Compound, Symmetry, Theory, Remark, CBM effective mass [m₀]
triclinic InGaAl2O6, P1, DFT (PBEsol), doubtful: it relaxed to a cell whose proportions differ from the given one's by over 8%, 0.29
monoclinic AuAsP2Se7, C2, DFT-LDA, doubtful: the gap is so narrow that the bands may be inverted, 0.37
In2AlGaS6, R3, DFT (PBE), -, 0.11
cubic KNaNiF6, F-43m, DFT (PBE), -, 2.41